α-In2Se3-like monolayer In2S3, uniform polarization reversal at fixed lattice, starting with the fourfold metal below and sixfold above, s is the path length over all atoms by r²SCAN+rVV10 (remark: not checked against measurements) => height of the middle anion above the metals' mean at s = 0.39 Å 0.36 Å, height of the middle anion above the metals' mean at s = 0.83 Å 0.32 Å, height of the middle anion above the metals' mean at s = 1.35 Å 0.23 Å, height of the middle anion above the metals' mean at s = 1.73 Å 0.15 Å, height of the middle anion above the metals' mean at s = 2.15 Å 0.06 Å, height of the middle anion above the metals' mean at s = 2.63 Å -0.02 Å